(100)-oriented Al$_{3}$CuNi$_{2}$ surface [P4/mmm], Ni$_{2}$Cu-terminated, with 3 Al beneath; r2SCAN meta-GGA; work function 4.58 eV
Ba3Al2Ge2 [Immm], Al and Ge on each other's sites, charge: 0; r2SCAN meta-GGA; energy to exchange two nearby atoms 0.55 eV
GaCdAsS [R3m], substitutional vanadium on the gallium site; r2SCAN with HSE06 band edges (remark: further charges may be stable); unpaired electrons (charge +1) 1; unpaired electrons (charge 0) 2
(01-1)-oriented Zr$_{5}$CuS$_{10}$ surface [P1], Cu-terminated, with 5 S beneath; r2SCAN meta-GGA; work function 4.67 eV
(110)-oriented sodalite-type Mg$_{4}$P$_{6}$N$_{12}$S surface, terminated by a half layer of P, with 2 N beneath; r2SCAN meta-GGA; outer atoms move out from slab middle (P) 0.05 Å
GaP, nickel hopping between interstitial positions, zinc-blende, charge state 0; RPA+ on r2SCAN's orbitals; migration barrier (in all three dimensions) 0.61 eV
LaPd$_{2}$Ga$_{0.5}$Sb$_{1.5}$ [P4/nmm], randomly substituted solid solution; r2SCAN meta-GGA; mixing energy -3.4 meV/atom; interaction parameter -0.046 eV per shared site; density 8.54 g/cm³; volume above Vegard's law 0.2 %
MgAg$_{2}$SiSe$_{3}$S [Cm], vacancy on the selenium sublattice, site 2a at 0.66 0 0.25; DD-RSH-CAM; transition level above valence band (+2/0) 0.90 eV; transition level below conduction band (+2/0) 1.53 eV; transition level above valence band (0/-1) 1.93 eV; transition level below conduction band (0/-1) 0.50 eV; transition level above valence band (-1/-2) 2.29 eV; transition level below conduction band (-1/-2) 0.14 eV
(100)-oriented monoclinic ZnP$_{2}$ surface, Zn-terminated, with P beneath, from the bulk band edges; HSE06 hybrid DFT; electron affinity 3.30 eV
ZnCdO$_{2}$ [Pna2$_{1}$], native zinc interstitial; HSE06 hybrid DFT (remark: further charges may be stable); transition level above valence band (+2/+1) 1.53 eV; transition level below conduction band (+2/+1) 0.07 eV; transition level above valence band (+1/0) 1.58 eV; transition level below conduction band (+1/0) 0.02 eV
(001)-oriented TiHfO$_{4}$ surface [I4$_{1}$/a], terminated by 2 O, with HfTi beneath, from the bulk band edges; r2SCAN meta-GGA; electron affinity 4.25 eV
TaMnS$_{4}$ [P2/m]; r2SCAN+rVV10; formation energy -0.98 eV/atom